{"compound": "gas-phase protolysis Ta((CH3)3CN)(N(CH3)2)3 + CH3CH(CH3)OH → Ta(CH3CH(CH3)O)((CH3)3CN)(N(CH3)2)2 + HN(CH3)2", "method": "ωB97X-D3(BJ)", "Ta-N distance (reacting bond in the first reactant) [Å]": 2.00, "Ta-N Mayer bond order (reacting bond in the first reactant)": 1.06, "Hirshfeld charge on the Ta in the first reactant [e]": 0.67, "H-O distance (reacting bond in the second reactant) [Å]": 0.96, "H-O Mayer bond order (reacting bond in the second reactant)": 0.98}